C6H5NSe3 (space group P21/m, monoclinic), at 1 GPa by LMBJ -> calculated band gap Eg 1.11 eV
K3NaCl8F4 (space group I4/mmm, tetragonal) by CAM-B3LYP -> calculated band gap Eg 7.12 eV
MnFe3PtNi (space group Pmm2), at 7.5 GPa by HSE12 -> calculated band gap Eg 0.00 eV
BaPbAl4S8 (space group P422), +1.5% biaxial strain in the (100) plane by hybrid DFT (HSE06) -> calculated band gap Eg 4.02 eV